{"compound": "CH3F adsorbed on (10-11)-oriented ε-TaN terminated by nitrogen atoms", "method": "rev-vdW-DF2", "ZPE change on adsorption [eV]": 0.04, "total net Bader charge summed over the adsorbate atoms [e]": -0.02, "adsorption-induced work function shift Δφ for a surface area of 1.12 nm² per adsorbate [eV]": -0.64, "top harmonic vibrational frequency of the adsorbed species [1/cm]": 3093}
{"compound": "gas-phase reaction P(OSiMe3)3 → P(OSiMe3)2 + OSiMe3", "method": "ωB97M-V//PBE0-D3(BJ)", "remark": "not checked against measurements", "reaction enthalpy for bond cleavage at 298 K [kJ/mol]": 459.4, "ΔG (298 K, 1 bar) [kJ/mol]": 396, "ΔG (500 K, 1 bar) [kJ/mol]": 350, "ΔG (700 K, 1 bar) [kJ/mol]": 305}